Q: What does DFT (r2SCAN) give for a neutral V_La center in La2Ni4AuSb3 (P-4m2, #115) (30-atom supercell, elemental reference states)?
A: The E_form is 4.46 eV.

Task: estimate the DFT (PBEsol) result for BaLiBiTe3 (P21/m, #11).
Answer: mean atomic volume 33.5 Å3/atom

Q: What does EAM (force field) give for the FeCoPt4Ni2 (100) surface (I4/mmm, #139) (9.5 Å slab)?
A: The surface energy σ is 2.56 J/m².

Task: estimate the SevenNet-l3i5 (machine-learned potential) result for a neutral V_Cu center (site 1 of 2) in Pd2Cu3 (C2/m, #12) (Cu-rich environment, 30 atoms per supercell).
Answer: E_form 0.94 eV

Q: What does r²SCAN+SOC give for the TaMo (110) surface (P4mm, #99) (6.8 Å slab)?
A: The density of states within about 0.2 eV of the Fermi energy is 1.074 states/eV per atom.

Task: estimate the HSEsol result for a (001) film of MnSi2 (about 15 Å thick, with Sn for the outermost Si).
Answer: calculated energy band gap 0.00 eV

Task: estimate the MS2 result for NiZnGeO4 (Cmcm, #63) (remark: not the ground state).
Answer: largest on-site spin moment 1.711 μ_B

Q: What does DFT (r2SCAN) give for a neutral Al_Au center (site 3 of 5) in Au14AgAl (P4/mmm, #123) (simulation box of 32 atoms)?
A: The density of states within about 0.4 eV of the Fermi energy is 0.295 states/eV per atom.

Q: What does DFT (PBEsol) give for the Cs2TlVSe4 (100) surface (I-42m, #121) (12.7 Å slab)?
A: The valence band maximum below the vacuum level is 5.27 eV.

Q: What does hybrid DFT (HSE06) give for a Sb_Ni center in nickel titanate (R3c, #161) (1 in every 8 substituted) (remark: not the ground state)?
A: The substitutional energy is 4.14 eV.

Task: estimate the DFT (PBEsol) result for a (10-10) film of Pd6InBi2 (about 13 Å thick (on the ordered crystal's own axes), with Zn for the outermost Pd).
Answer: mean NN distance 2.659 angstrom, separation of the outermost nuclei along the surface normal 11.49 angstrom and nearest-neighbour distance from a substitution site to the rest of the slab 2.546 angstrom

Q: What does DFT (r2SCAN) give for the (010) surface of Mo3GeSi5 (Imm2) (9.6 Å film)?
A: The surface energy σ is 2.90 J/m².